Computed values

| compound | space group | system | functional | compression modulus [GPa] |
|---|---|---|---|---|
| tetragonal MgPdZn₂ | P4/mmm, #123 | - | SevenNet-0 (machine-learned potential) | 102 |
| orthorhombic LiNaNb₂O₆ | Pmm2, #25 | - | MACE-MPA-0 (machine-learned potential) | 73 |
| trigonal MgHg₂S₃ | P3m1, #156 | - | PBEsol | 59 |
| hexagonal CuCdAs | P6₃mc, #186 | - | HSEsol | 71 |
| orthorhombic In₄AlP₃Sb₂ | Imm2, #44 | - | PET-OMat-S (machine-learned potential) | 51 |
| monoclinic Cd₄S₃O | Cm, #8 | - | PBEsol | 65 |
| orthorhombic BaMgAl₂Si | Imm2, #44 | - | PBEsol | 54 |
| tetragonal MoPd₃ | I4/mmm, #139 | - | PBEsol | 244 |
| trigonal Na₂Be₂SbAs | P3̄m1, #164 | 2/2 superlattice | PBEsol | 41 |
| cubic Sr₂Ge | Fm3̄m, #225 | - | r2SCAN | 30 |
| CsBeAs | P4/nmm | - | vdW-DF3-opt1 | 24 |
| monoclinic LiScCl₄ | P2/m, #10 | - | rVV10 | 21 |
| orthorhombic TiRhPdCu | Pmmm, #47 | - | PET-OMAD-S (machine-learned potential) | 191 |
| orthorhombic La₂GaSn | Amm2, #38 | - | PBEsol | 57 |
| Sc2HfN2 | R-3m | - | PBEsol | 146 |
| rhombohedral InGa₅BSb₇ | R3m, #160 | - | PBEsol | 53 |